Simulation summary

| compound | system | functional | remark | binding energy to the surface (negative if bound) [eV] |
|---|---|---|---|---|
| Sb(NMe2)3 adsorbed on α-cristobalite SiO2(101) with 4.9 single silanols per nm² | non-dissociative adsorption, θ = 0.61 nm⁻² | ωB97M-V//r2SCAN+rVV10 | the same calculation in r2SCAN+rVV10 missed its lab check; at best metastable, as a reacted form is lower in r2SCAN+rVV10 | -1.08 |